Simulation summary

WLi2NaO4 (I-42m, #121) by DFT (r2SCAN) -> mean density of states in a window of roughly ±0.2 eV centred on EF 0.532 states/eV per atom
PbGe7 (P-4m2) by PET-OMat-S (machine-learned potential) (remark: without LO-TO splitting) -> ω_max(Γ) 262 cm⁻¹
C4Cl4S3 (P-1, #2) by rVV10 -> theoretical bandgap energy 1.46 eV
ordered Mg0.5Cd0.25Zn0.25O (P3m1, #156) by HISS -> theoretical bandgap energy 3.03 eV
Y4N2STeSe (P-1, #2), P-1 ordering, 60% unlike pairs by DFT (PBEsol) -> relative energy vs. Cm ordering 5.685 meV per atom
ordered Hf0.5Zr1.5NiGeSi (Cm, #8), at 10 GPa by hybrid DFT (HSE06) -> theoretical bandgap energy 0.00 eV
RbBrCl2 (R-3m, #166), -1% equibiaxial strain in (0001) by rMGGAC -> electron effective mass 1.43 m₀
Al5Ni4Co (P3m1, #156), at 2 GPa by CHGNet 0.3.0 (machine-learned potential) -> average volume per atom 12.7 Å^3/atom
Ni2RhCr (F222, #22), under biaxial strain of +2.4% in the (001) plane, other dimensions fixed by LAK -> magnetic moment 0.35 μ_B/atom
Pb3Sn2Se3Te2 (R-3m, #166) by r2SCAN-L -> theoretical bandgap energy 0.30 eV
Fe3Co4Ga (P4/mmm) by DFT (r2SCAN) -> mean density of states in a window of roughly ±0.2 eV centred on EF 0.180 states/eV per atom, spin polarization ratio near the Fermi energy 61.33 %, largest on-site spin moment 3.039 μ_B
MgB2GeO6 (R-3, #148), at 4 GPa by hybrid DFT (HSE06) -> a 4.544 Å, unit cell dimension c 14.24 Å, density 4.197 g/cm³, average nearest-neighbor distance 1.494 Å, minimum distance from O to its nearest neighbors 1.371 Å, longest O–X distance (X = first-shell neighbor) 1.371 Å
C7H5IO2 (P21, #4) by r2SCAN+D3(BJ) (remark: doubtful) -> directionally averaged hole effective mass (harmonic mean) 1.950 m₀
Au5Mo (P-62m, #189) by EAM (force field) -> average volume per atom 17.2 Å^3/atom
V4MnRu (P4/mmm), +1.5% shear strain between [100] and [001] by BLYP -> mean density of states in a window of roughly ±0.2 eV centred on EF 0.673 states/eV per atom
Zn3Ir5 (Cmmm, #65) by DFT (PBEsol) -> average volume per atom 13.9 Å^3/atom
ThCr2Si2-type Co2NpSi2 by DFT (PBEsol) (remark: not the ground state) -> magnetic moment 0.75 μ_B/atom
Cu2AuIn4 (C2/m) by DFT (PBEsol) -> lowest Γ-point phonon frequency excluding acoustic modes (imaginary reported as negative) 63.68 cm⁻¹
In2Al3As4Sb (Imm2) by WC -> average volume per atom 26.1 Å^3/atom
TiAg (I41/amd) by DFT (r2SCAN) -> magnetic moment 0.82 μ_B/atom
ordered In0.5Al0.5Te (Cm, #8), -1.5% [100] uniaxial strain by M08-HX -> theoretical bandgap energy 3.19 eV
Fe6GaTl (P4/mmm), +0.75% biaxial strain in the (001) plane by DFT (LDA) -> magnetic moment 1.70 μ_B/atom
ordered Hf0.5Ti0.5CoGe2 (P4mm, #99) by hybrid DFT (HSE06) -> B0 144 GPa
Ni2PtCo3 (P2/m, #10), +0.75% [010] uniaxial strain by PET-OMat-S (machine-learned potential) -> average volume per atom 11.9 Å^3/atom
AtIBr2 (Cmc21, #36) by DFT (LDA) -> formation enthalpy -0.44 eV per atom
Al6Cu3Rh (P3m1, #156) by DFT (PBEsol) -> average volume per atom 14.7 Å^3/atom
Ta2HfBaO8 (P-3m1, #164) by DFT (PBEsol) -> elastic Debye temperature θD 246.1 K
C6H4Br2O2Se (Pc, #7) by MS-B86bl -> theoretical bandgap energy 3.24 eV
Rb2SnH5F (I4mm) by DFT (r2SCAN) -> formation enthalpy -0.58 eV per atom
Mg3BN3 (P4/mmm, #123), -2% equibiaxial strain in (001) by hybrid DFT (HSE06) -> relative change in the (001) interplanar spacing 0.757 %
Hf3TaN (Pm-3m) by DFT (r2SCAN) -> average volume per atom 17.4 Å^3/atom
NiY5Se4 (I4/m, #87) by hybrid DFT (HSE06) -> formation enthalpy -1.69 eV per atom